Simulation summary

crystal & space group & case & method & remark & defect formation enthalpy ΔH$_{f}$ [eV] \\
\hline
WO$_{3}$ & P$\bar{4}$2$_{1}$m, No. 113 & neutral point defect V$_\text{W}$, 32-atom cell, W-rich & PET-OMAD-S (machine-learned potential) & - & 12.46 \\
ordered SnS$_{1.5}$Te$_{0.5}$ & P3m1, No. 156 & neutral point defect V$_\text{Sn}$ (next to 6 S), 24-atom cell, from the pure elements & LAK & doubtful: it includes the strain energy of another functional's geometry & 2.68 \\
ordered Ge$_{0.375}$Si$_{0.625}$ & R3m, No. 160 & neutral point defect V$_\text{Ge}$ (site 1 of 3), 32-atom cell, Ge-rich & SevenNet-l3i5 (machine-learned potential) & - & 2.05 \\
MgSn3O4 & Pmm2 & neutral Sn vacancy (site 1 of 2), 32-atom cell, from the pure elements & SevenNet-l3i5+D3(BJ) (machine-learned potential) & - & 2.41 \\